formula; system; functional; remark; result
reaction [Sc(SO₄)(H₂O)₅]⁺ + H₂O = [Sc(SO₄)(OH)(H₂O)₅] + H⁺ in water; ligand, in any protonation state: sulfate; PBE0-D3(BJ)/SMD//B3LYP-D4 with 12 explicit outer waters; "the same calculation in ωB97M-V/SMD missed its lab check; the method's mean absolute error on like measurements is 2.2 log units"; pK_a at 25 °C 7.0
aqueous acid–base equilibrium [Pd(C₂O₄)(H₂O)₂] ⇌ H⁺ + [Pd(C₂O₄)(OH)(H₂O)]⁻; ligand, in any protonation state: oxalate; r²SCAN-D4/SMD//B3LYP-D4 with 12 explicit outer waters; "the same calculation in ωB97M-V/SMD missed its lab check; the method's mean absolute error on like measurements is 2.6 log units"; pK_a at 25 °C 6.8
reaction [Cr(H₃SiO₄)(H₂O)₅]²⁺ ⇌ [Cr(H₃SiO₄)(OH)(H₂O)₄]⁺ + H⁺ in aqueous solution; ligand, in any protonation state: silicate; ωB97M-V/SMD//B3LYP-D4 with no outer waters and a literature proton hydration energy; "this method missed its lab check; the method's mean absolute error on like measurements is 4.1 log units"; "pK_a at 25 °C -2.0; ΔG° of reaction at 25 °C -11.3 kJ mol⁻¹"
reaction [Cr(C₆H₄O₂)(H₂O)₄]⁺(aq) ⇌ [Cr(C₆H₄O₂)(OH)(H₂O)₃](aq) + H⁺(aq); ligand, in any protonation state: catecholate; r²SCAN-D4/SMD//B3LYP-D4 with 12 explicit outer waters; "the same calculation in ωB97M-V/SMD missed its lab check; the method's mean absolute error on like measurements is 2.6 log units"; pK_a at 25 °C 4.8
the aqueous equilibrium [Sn(C6H4O2)(OH)2(H2O)2] ⇌ [Sn(C6H4O2)(OH)3(H2O)]⁻ + H⁺; ligand, in any protonation state: catecholate; DLPNO-CCSD(T)/CBS//B3LYP-D4 plus ωB97M-V/SMD solvation with no outer waters and a literature proton hydration energy; "the same calculation in ωB97M-V/SMD missed its lab check; the method's mean absolute error on like measurements is 4.4 log units"; pK_a at 25 °C 2.9
the aqueous equilibrium [Fe(C2H4NO2)(H2O)4]⁺ ⇌ [Fe(C2H4NO2)(OH)(H2O)3] + H⁺; ligand, in any protonation state: glycinate; PBE0-D3(BJ)/SMD//B3LYP-D4 with no outer waters and a literature proton hydration energy; "the same calculation in ωB97M-V/SMD missed its lab check; the method's mean absolute error on like measurements is 4.1 log units"; pK_a at 25 °C 11.8
aqueous equilibrium [Co(C10H12N2O8)(H2O)]²⁻ ⇌ [Co(C10H12N2O8)(OH)]³⁻ + H⁺; ligand, in any protonation state: ethylenediaminetetraacetate; r²SCAN-D4/SMD//B3LYP-D4 with no outer waters and a literature proton hydration energy; "the same calculation in ωB97M-V/SMD missed its lab check; the method's mean absolute error on like measurements is 4.0 log units"; pK_a at 25 °C 18.2
aqueous equilibrium [Sc(NH₂OH)(H₂O)₆]³⁺ ⇌ [Sc(NH₂O)(H₂O)₅]²⁺ + H₂O + H⁺; ligand, in any protonation state: hydroxylamine; PBE0-D3(BJ)/SMD//B3LYP-D4 with no outer waters and a literature proton hydration energy; "the same calculation in ωB97M-V/SMD missed its lab check; the method's mean absolute error on like measurements is 4.1 log units"; pK_a at 25 °C -2.1
aqueous-phase conversion of [Sb(HO₂)(OH)₅]⁻ to [Sb(O₂)(OH)₅]²⁻ with release of H⁺; ligand, in any protonation state: peroxide; LC-ωPBE-D3(BJ)/SMD//B3LYP-D4 with no outer waters and a literature proton hydration energy; "the same calculation in ωB97M-V/SMD missed its lab check; the method's mean absolute error on like measurements is 4.1 log units"; pK_a at 25 °C 20.6
the aqueous equilibrium [Ce(C4H5O6)(H2O)6]³⁺ ⇌ [Ce(C4H4O6)(H2O)6]²⁺ + H⁺; ligand, in any protonation state: L-tartrate; r²SCAN-D4/SMD//B3LYP-D4 with 12 explicit outer waters; "the same calculation in ωB97M-V/SMD missed its lab check; the method's mean absolute error on like measurements is 2.6 log units"; pK_a at 25 °C -5.0
the aqueous equilibrium [Ag(SO4)(H2O)3]⁻ ⇌ [Ag(SO4)(OH)]²⁻ + 2 H2O + H⁺; ligand, in any protonation state: sulfate; PBE0-D3(BJ)/SMD//B3LYP-D4 with no outer waters and a literature proton hydration energy; "the same calculation in ωB97M-V/SMD missed its lab check; the method's mean absolute error on like measurements is 4.1 log units; a structure keeps a stray imaginary mode"; pK_a at 25 °C 12.6
[Pb(HSO₄)(H₂O)₅]⁺(aq) ⇌ [Pb(SO₄)(H₂O)₃](aq) + 2 H₂O + H⁺(aq); ligand, in any protonation state: sulfate; PBE0-D3(BJ)/SMD//B3LYP-D4 with no outer waters and a literature proton hydration energy; "the same calculation in ωB97M-V/SMD missed its lab check; the method's mean absolute error on like measurements is 4.1 log units"; pK_a at 25 °C -2.4